With r²SCAN, we obtain for ordered Ge₀.₇Si₀.₃ [#160] (ε_biax = +2.4% in the (112̄0) plane, all other strains zero) a ΔE vs. the undeformed cell of 15.01 meV/atom and a mean in-plane normal stress in the tension-positive convention of 4.330 GPa. With PBEsol, we obtain for β-NaFeO2-type zinc germanium nitride (+1.5% isotropic strain within the (001) plane) a ΔE vs. the undeformed cell of 6.089 meV/atom and a mean in-plane normal stress in the tension-positive convention of 5.607 GPa. Calculations on HfSnO₄ [#15] (+1.5% isotropic strain within the (100) plane) with PBEsol yield a ΔE vs. the undeformed cell of 6.284 meV/atom and a mean in-plane normal stress in the tension-positive convention of 5.789 GPa. With r²SCAN, we obtain for In3GaP3Sb [R3m] (+3% uniaxial strain along [1-100]) a ΔE vs. the undeformed cell of 6.808 meV/atom and a uniaxial stress (+ tensile, − compressive) of 2.762 GPa. Calculations on MgBeSn₂P₂As₂ [#1] (+2% isotropic strain within the (001) plane) with PBEsol yield a ΔE vs. the undeformed cell of 5.009 meV/atom and a mean in-plane normal stress in the tension-positive convention of 1.685 GPa. With PET-MAD-S 1.6 (machine-learned potential), we obtain for HfTiAl2 [P4/mmm] (+1.5% shear strain between [001] and [110]) a ΔE vs. the undeformed cell of 1.327 meV/atom and a shearing stress of 1.555 GPa. Calculations on Hg₂Mg₂Se₃Te [#115] (+1.6% isotropic strain within the (100) plane) with PET-MAD-S 1.6 (machine-learned potential) yield a ΔE vs. the undeformed cell of 3.347 meV/atom and a mean in-plane normal stress in the tension-positive convention of 1.137 GPa. Calculations on Cd2Zn4SeS5 [P1] (+3% uniaxial strain along [001]) with Stillinger-Weber (force field) yield a ΔE vs. the undeformed cell of 5.455 meV/atom and a uniaxial stress (+ tensile, − compressive) of 2.724 GPa. With r²SCAN, we obtain for Al₂Se₂Te [#109] (uniaxial ε_[100] = -4.5%, ε⊥ = 0) a ΔE vs. the undeformed cell of 12.41 meV/atom and a uniaxial stress (+ tensile, − compressive) of -3.176 GPa. Calculations on Cs₂TiSe₃ [#63] (-1% isotropic strain within the (010) plane) with SG4 yield a ΔE vs. the undeformed cell of 1.025 meV/atom and a mean in-plane normal stress in the tension-positive convention of -0.429 GPa. Calculations on orthorhombic gadolinium scandate (uniaxial strain ε = -3% along [001]) with rigid-ion Morse (force field) yield a ΔE vs. the undeformed cell of 7.102 meV/atom and a uniaxial stress (+ tensile, − compressive) of -5.850 GPa. With r²SCAN, we obtain for Ag₂CdGeS₄ [#121] (uniaxial strain ε = -2% along [100]) a ΔE vs. the undeformed cell of 0.795 meV/atom and a uniaxial stress (+ tensile, − compressive) of -0.539 GPa. With LDA, we obtain for cubic Cs₂NaAlF₆ (-2% isotropic strain within the (001) plane) a ΔE vs. the undeformed cell of 2.619 meV/atom and a mean in-plane normal stress in the tension-positive convention of -1.471 GPa. Calculations on La₂SeF₂Cl₂ [#166] (uniaxial ε_[11̄00] = +2.4%, ε⊥ = 0) with LDA yield a ΔE vs. the undeformed cell of 5.379 meV/atom and a uniaxial stress (+ tensile, − compressive) of 3.252 GPa. With WC, we obtain for half-Heusler TiPtGe [#216] (uniaxial ε_[110] = +1.5%, ε⊥ = 0) a ΔE vs. the undeformed cell of 2.707 meV/atom and a uniaxial stress (+ tensile, − compressive) of 3.837 GPa. With PBEsol, we obtain for M'-yttrium tantalate [#13] (under +1.5% shear between [010] and [100]) a ΔE vs. the undeformed cell of 0.620 meV/atom and a shearing stress of 1.095 GPa.